First-principles data

Cs2LiVS4 (space group Fddd) by r²SCAN+rVV10 shifted to the HSE06 gap → refractive index na at 589 nm 2.31, n (E ∥ b, λ = 589 nm) 2.22, real part of the refractive index for E ∥ c at 589 nm 2.21
Na3LuSi2O7 (space group P63/m) by r2SCAN → electron band mass 0.52 mₑ
Tl2AgPu3O12 (space group C2/m) by r2SCAN → NV (300 K) 2.2e+20 cm^-3, splitting between the top valence band and the next same-spin band 0.41 eV, energy separation between the spin-up and spin-down valence-band maxima 0.03 eV
inverse Heusler Fe2CuAl by r2SCAN → mean Bader effective charge QB of Fe -0.33 e, mean Bader effective charge QB of Cu -0.91 e, mean Bader effective charge QB of Al 1.57 e
Na3U2TiN6 (space group C2/m) by r2SCAN → magnitude of the U spin magnetic moment with spin-orbit coupling 0.37 μ_B
K5AuO2Te (space group P4/mmm) by HSE06 → calculated band-gap energy 2.43 eV
ordered TiTa0.5Nb0.5 (space group Cmcm) by r2SCAN → bulk modulus 145 GPa
Tl4Sn5Sb8Se24 (space group C2/m) by r²SCAN+rVV10 → N(EF) with SOC 0.09 per eV per atom